{"compound": "Co2AgAl2", "space_group": "R3m", "system": "Ga on the Al site (GaAl) (next to 3 Ag, 6 Al and 3 Co), 1 in every 14 substituted", "method": "r²SCAN", "remark": "doubtful: the cells may be in different spin or electronic states, so their differences needn't come from the stated change", "density of states within about 0.4 eV of the Fermi level [states/eV per atom]": 0.537, "spin polarisation near the Fermi level [%]": -38.40, "net spin moment of the cell [μB]": 20.51}
{"compound": "Cu2GeS2Se", "space_group": "Imm2", "system": "Zn on the Cu site (ZnCu), 1 in every 10 substituted", "method": "PBEsol", "density of states within about 0.4 eV of the Fermi level [states/eV per atom]": 0.127}
{"compound": "VPdS2", "space_group": "P-6m2", "method": "HISS", "density of states within about 0.4 eV of the Fermi level [states/eV per atom]": 0.310}
{"compound": "Fe5Co2Ni", "space_group": "Pm", "system": "neutral Ni vacancy (VNi), 32-atom supercell", "method": "r2SCAN+rVV10", "density of states within about 0.4 eV of the Fermi level [states/eV per atom]": 0.609, "spin polarisation near the Fermi level [%]": -57.68, "net spin moment of the cell [μB]": 72.64, "largest spin moment on one atom [μB]": 2.958}
{"compound": "NbTi3O8", "space_group": "C2/m", "system": "neutral interstitial O (O(i)), 36-atom supercell", "method": "r²SCAN", "density of states within about 0.4 eV of the Fermi level [states/eV per atom]": 0.316}
{"compound": "Ta6Nb2CN3", "space_group": "P2/m", "system": "Sb on the Nb site (SbNb), 1 in every 4 substituted", "method": "r²SCAN", "density of states within about 0.4 eV of the Fermi level [states/eV per atom]": 0.442}
{"compound": "LaY2Cu2Al7", "space_group": "C2/m", "system": "neutral antisite La on the Y sublattice (LaY), 36-atom supercell", "method": "PBEsol", "density of states within about 0.4 eV of the Fermi level [states/eV per atom]": 0.418}
{"compound": "Ti6InBi", "space_group": "Pm-3", "method": "r2SCAN+D3(BJ)-ATM", "density of states within about 0.4 eV of the Fermi level [states/eV per atom]": 1.399}
{"compound": "Nb5Ru3", "space_group": "P4/mmm", "system": "neutral Ru vacancy (VRu) (site 2 of 2), 32-atom supercell", "method": "PBEsol", "density of states within about 0.4 eV of the Fermi level [states/eV per atom]": 1.017}
{"compound": "Zr2Ti5NiSi8", "space_group": "Pm", "method": "GAM", "density of states within about 0.4 eV of the Fermi level [states/eV per atom]": 0.526}
{"compound": "BaAgGaGe2", "space_group": "I-4m2", "method": "r²SCAN", "density of states within about 0.4 eV of the Fermi level [states/eV per atom]": 0.263}
{"compound": "Sn2GeTe4", "space_group": "P-1", "system": "Sb substituting for Sn, 1 in 10", "method": "HSE03", "density of states within about 0.4 eV of the Fermi level [states/eV per atom]": 0.337}